Computed values

We ran DFT (r2SCAN) on Ni2Al3 (P-3m1) (D513 structure, in tension along [2-1-10], other stresses relaxed) and found that its E (small strain) is 238 GPa. We ran DFT (r2SCAN) on TaAl3 (I4/mmm) (D022 structure, in compression along [001], other stresses relaxed) and found that its E (small strain) is 284 GPa. When WS$_{2}$ (tungsten disulfide) (P6$_{3}$/mmc) (2H, uniaxial tensile stress along [10-10]) is calculated with r²SCAN+rVV10, the E (small strain) is 242 GPa. We ran DFT (r2SCAN) on TaSi2 (P6222) (C40 structure, in tension along [2-1-10], other stresses relaxed) and found that its E (small strain) is 356 GPa.